{"compound": "tetragonal MgZnAl2", "space_group": "#119", "method": "DFT-r2SCAN", "V_zz(Mg) [×10²¹ V/m²]": -0.08, "asymmetry parameter of the electric field gradient at Mg": 0.00, "modulus of the magnesium nuclear quadrupole coupling e²Qq/h [MHz]": 0.403, "highest ν_NQR(Mg) [MHz]": 0.121, "V_zz(Zn) [×10²¹ V/m²]": 0.44, "asymmetry parameter of the electric field gradient at Zn": 0.00}
{"compound": "orthorhombic VFe6Si5", "space_group": "#71", "method": "DFT-r2SCAN", "V_zz(V) [×10²¹ V/m²]": -0.47, "asymmetry parameter of the electric field gradient at V": 0.47, "modulus of the vanadium nuclear quadrupole coupling e²Qq/h [MHz]": 0.592, "highest ν_NQR(V) [MHz]": 0.124}
{"compound": "tetragonal TlBiPa2O8", "space_group": "#82", "method": "DFT-r2SCAN", "V_zz(Tl) [×10²¹ V/m²]": 6.70, "asymmetry parameter of the electric field gradient at Tl": 0.00, "V_zz(Bi) [×10²¹ V/m²]": 3.54, "asymmetry parameter of the electric field gradient at Bi": 0.00, "modulus of the bismuth nuclear quadrupole coupling e²Qq/h [MHz]": 36.1, "highest ν_NQR(Bi) [MHz]": 6.01}
{"compound": "rhombohedral Fe3B7O13Cl", "space_group": "#161", "method": "r2SCAN+U", "V_zz(Fe) [×10²¹ V/m²]": 16.7, "asymmetry parameter of the electric field gradient at Fe": 0.62, "V_zz(Cl) [×10²¹ V/m²]": -1.40, "asymmetry parameter of the electric field gradient at Cl": 0.00, "modulus of the chlorine nuclear quadrupole coupling e²Qq/h [MHz]": 2.76, "highest ν_NQR(Cl) [MHz]": 1.38}
{"compound": "Ca6Bi2ON", "space_group": "Fm-3m", "method": "DFT-r2SCAN", "V_zz(Ca) [×10²¹ V/m²]": -6.19, "asymmetry parameter of the electric field gradient at Ca": 0.00, "modulus of the calcium nuclear quadrupole coupling e²Qq/h [MHz]": 6.10, "highest ν_NQR(Ca) [MHz]": 1.31, "V_zz(Bi) [×10²¹ V/m²]": 0.00, "V_zz(O) [×10²¹ V/m²]": 0.00}
{"compound": "tetragonal YNi12", "space_group": "#139", "method": "DFT-r2SCAN", "V_zz(Y) [×10²¹ V/m²]": 0.13, "asymmetry parameter of the electric field gradient at Y": 0.00}
{"compound": "rhombohedral Nb2Fe3Ru", "space_group": "#166", "method": "DFT-r2SCAN", "V_zz(Ru) [×10²¹ V/m²]": -2.84, "asymmetry parameter of the electric field gradient at Ru": 0.00, "modulus of the ruthenium nuclear quadrupole coupling e²Qq/h [MHz]": 31.6, "highest ν_NQR(Ru) [MHz]": 9.48}
{"compound": "TaTe3", "space_group": "P21/m", "method": "r2SCAN+rVV10", "V_zz(Ta) [×10²¹ V/m²]": 11.8, "asymmetry parameter of the electric field gradient at Ta": 0.05, "modulus of the tantalum nuclear quadrupole coupling e²Qq/h [MHz]": 904, "highest ν_NQR(Ta) [MHz]": 194}
{"compound": "hexagonal LaYRh4Sn2", "space_group": "#187", "method": "DFT-r2SCAN", "V_zz(Sn) [×10²¹ V/m²]": 14.5, "asymmetry parameter of the electric field gradient at Sn": 0.00}
{"compound": "monoclinic TlZrF5", "space_group": "#14", "method": "DFT-r2SCAN", "V_zz(Tl) [×10²¹ V/m²]": -5.50, "asymmetry parameter of the electric field gradient at Tl": 0.53, "V_zz(Zr) [×10²¹ V/m²]": -7.76, "asymmetry parameter of the electric field gradient at Zr": 0.27, "modulus of the zirconium nuclear quadrupole coupling e²Qq/h [MHz]": 33.0, "highest ν_NQR(Zr) [MHz]": 9.77}
{"compound": "tetragonal Rb2PoI6", "space_group": "#87", "method": "r2SCAN+rVV10", "V_zz(Rb) [×10²¹ V/m²]": -1.68, "asymmetry parameter of the electric field gradient at Rb": 0.00, "modulus of the rubidium nuclear quadrupole coupling e²Qq/h [MHz]": 5.41, "highest ν_NQR(Rb) [MHz]": 2.71, "V_zz(Po) [×10²¹ V/m²]": 7.28, "asymmetry parameter of the electric field gradient at Po": 0.00}
{"compound": "NiFeGaO4", "space_group": "P4122", "method": "r2SCAN+U", "V_zz(Ni) [×10²¹ V/m²]": 0.48, "asymmetry parameter of the electric field gradient at Ni": 0.66, "modulus of the nickel nuclear quadrupole coupling e²Qq/h [MHz]": 1.86, "highest ν_NQR(Ni) [MHz]": 0.995, "V_zz(Fe) [×10²¹ V/m²]": 1.53, "asymmetry parameter of the electric field gradient at Fe": 0.51}
{"compound": "tetragonal Ba2Zn4GaAl3", "space_group": "#115", "method": "DFT-r2SCAN", "V_zz(Ba) [×10²¹ V/m²]": 3.22, "asymmetry parameter of the electric field gradient at Ba": 0.32, "modulus of the barium nuclear quadrupole coupling e²Qq/h [MHz]": 18.4, "highest ν_NQR(Ba) [MHz]": 9.34, "V_zz(Ga) [×10²¹ V/m²]": -4.41, "asymmetry parameter of the electric field gradient at Ga": 0.00}
{"compound": "tetragonal Cs3Nb2OCl10", "space_group": "#139", "method": "r2SCAN+rVV10", "V_zz(Nb) [×10²¹ V/m²]": -12.9, "asymmetry parameter of the electric field gradient at Nb": 0.87, "modulus of the niobium nuclear quadrupole coupling e²Qq/h [MHz]": 99.6, "highest ν_NQR(Nb) [MHz]": 15.5, "V_zz(O) [×10²¹ V/m²]": 0.30, "asymmetry parameter of the electric field gradient at O": 0.38}
{"compound": "tetragonal Hf2ZrZn", "space_group": "#99", "method": "DFT-r2SCAN", "V_zz(Zr) [×10²¹ V/m²]": -0.89, "asymmetry parameter of the electric field gradient at Zr": 0.00, "modulus of the zirconium nuclear quadrupole coupling e²Qq/h [MHz]": 3.80, "highest ν_NQR(Zr) [MHz]": 1.14, "V_zz(Zn) [×10²¹ V/m²]": -1.83, "asymmetry parameter of the electric field gradient at Zn": 0.00}
{"compound": "hexagonal CaAgSn", "space_group": "#187", "method": "DFT-r2SCAN", "V_zz(Ca) [×10²¹ V/m²]": -0.11, "asymmetry parameter of the electric field gradient at Ca": 0.00, "modulus of the calcium nuclear quadrupole coupling e²Qq/h [MHz]": 0.105, "highest ν_NQR(Ca) [MHz]": 0.023, "V_zz(Ag) [×10²¹ V/m²]": 17.0, "asymmetry parameter of the electric field gradient at Ag": 0.00}
{"compound": "Ba2Ga3Al6", "space_group": "P-62m", "method": "DFT-r2SCAN", "V_zz(Ba) [×10²¹ V/m²]": 0.33, "asymmetry parameter of the electric field gradient at Ba": 0.00, "modulus of the barium nuclear quadrupole coupling e²Qq/h [MHz]": 1.90, "highest ν_NQR(Ba) [MHz]": 0.949, "V_zz(Ga) [×10²¹ V/m²]": -1.10, "asymmetry parameter of the electric field gradient at Ga": 0.56}
{"compound": "orthorhombic ScTiNi2H6", "space_group": "#38", "method": "DFT-r2SCAN", "V_zz(Sc) [×10²¹ V/m²]": -1.78, "asymmetry parameter of the electric field gradient at Sc": 0.50, "modulus of the scandium nuclear quadrupole coupling e²Qq/h [MHz]": 9.49, "highest ν_NQR(Sc) [MHz]": 1.98, "V_zz(Ti) [×10²¹ V/m²]": 1.40, "asymmetry parameter of the electric field gradient at Ti": 0.52}
{"compound": "monoclinic CsAgMnCl4", "space_group": "#11", "method": "r2SCAN+U+rVV10", "V_zz(Cs) [×10²¹ V/m²]": -2.67, "asymmetry parameter of the electric field gradient at Cs": 0.20, "modulus of the cesium nuclear quadrupole coupling e²Qq/h [MHz]": 0.222, "highest ν_NQR(Cs) [MHz]": 0.047, "V_zz(Ag) [×10²¹ V/m²]": -3.73, "asymmetry parameter of the electric field gradient at Ag": 0.97}
{"compound": "tetragonal La4Zn3Ge", "space_group": "#123", "method": "DFT-r2SCAN", "V_zz(Ge) [×10²¹ V/m²]": 5.53, "asymmetry parameter of the electric field gradient at Ge": 0.00, "modulus of the germanium nuclear quadrupole coupling e²Qq/h [MHz]": 26.2, "highest ν_NQR(Ge) [MHz]": 4.37}
{"compound": "EuLuPd2", "space_group": "P4/mmm", "method": "DFT-r2SCAN", "V_zz(Eu) [×10²¹ V/m²]": -9.48, "asymmetry parameter of the electric field gradient at Eu": 0.00, "modulus of the europium nuclear quadrupole coupling e²Qq/h [MHz]": 207, "highest ν_NQR(Eu) [MHz]": 62.1, "V_zz(Lu) [×10²¹ V/m²]": 8.22, "asymmetry parameter of the electric field gradient at Lu": 0.00}
{"compound": "orthorhombic FeNbO4", "space_group": "#33", "method": "r2SCAN+U", "V_zz(Fe) [×10²¹ V/m²]": 3.79, "asymmetry parameter of the electric field gradient at Fe": 0.39, "V_zz(Nb) [×10²¹ V/m²]": 8.74, "asymmetry parameter of the electric field gradient at Nb": 0.73, "modulus of the niobium nuclear quadrupole coupling e²Qq/h [MHz]": 67.6, "highest ν_NQR(Nb) [MHz]": 10.8}
{"compound": "monoclinic GdCrOS2", "space_group": "#12", "method": "DFT-r2SCAN", "V_zz(Gd) [×10²¹ V/m²]": 18.7, "asymmetry parameter of the electric field gradient at Gd": 0.25, "modulus of the gadolinium nuclear quadrupole coupling e²Qq/h [MHz]": 575, "highest ν_NQR(Gd) [MHz]": 290, "V_zz(O) [×10²¹ V/m²]": 3.55, "asymmetry parameter of the electric field gradient at O": 0.12}
{"compound": "monoclinic CaGaAl", "space_group": "#12", "method": "DFT-r2SCAN", "V_zz(Ca) [×10²¹ V/m²]": 0.89, "asymmetry parameter of the electric field gradient at Ca": 0.24, "modulus of the calcium nuclear quadrupole coupling e²Qq/h [MHz]": 0.877, "highest ν_NQR(Ca) [MHz]": 0.187, "V_zz(Ga) [×10²¹ V/m²]": 2.53, "asymmetry parameter of the electric field gradient at Ga": 0.61}